DFT results

MnP-type NiSi(010) / NaCl-type TaN(111) (7 atomic planes, N-terminated) / MnP-type NiSi(010) junction, stack listed bottom to top, 3:10:3 surface unit cells, maximum strain 2.3%, twist between close-packed rows of successive crystals 7° then 7° by RPBE (remark: the same calculation in r2SCAN missed its lab check; an idealized interface; a layer is distorted or partly rebuilt; counted to the lower form of the bare face) → adhesion work of the lower NiSi–TaN interface 0.88 J/m^2